[RPBE//rev-vdW-DF2] CoH(PF3)4(a) → Co(PF3)4(a) + H(a) on the Si-terminated (111) face of CoSi2: energy of the activated complex relative to the reactant in the gas phase = 1.59 eV
[HSE06 on r²SCAN geometries] amorphous In-Ga oxide (In:Ga = 3:1), hydroxyl's H at an O vacancy holding two H (charge +2) (remark: such values missed their lab check, which had only other elements; a learned potential made the glass; some sites include a lasting rearrangement of the glass): absolute ²H quadrupole coupling constant C_Q, averaged over 4 sites = 0.242 MHz, minimum magnitude of the ²H quadrupolar coupling constant C_Q over 4 sites = 0.202 MHz, unsigned quadrupolar coupling C_Q of the ²H nucleus, greatest value among 4 sites = 0.290 MHz, 1σ scatter of absolute ²H C_Q values over 4 sites = 0.040 MHz
[RPBE//r²SCAN+rVV10] reorganized form of the bare monoclinic HfO2 (001) facet after HF adsorption to a coverage of 17.1 nm⁻², removal of one surface atom as H2O(g), surface unit cell of 1.05 nm² (remark: not checked against measurements; a rebuilt layer, which a real surface needn't reach; an upper bound): energy of removal at the most favourable site found, using surface ligands where any are needed = 0.42 eV
[r²SCAN+rVV10] acetylacetone (enol) adsorbed on fluorinated β-Ga2O3(010), with 2.9 terminal F and 8.7 bridging F per nm², 0.73 intact molecules per nm² (remark: not checked against measurements; the surface is metastable, as it has a lower form): adsorption energy E_ads (negative = exothermic) = -2.06 eV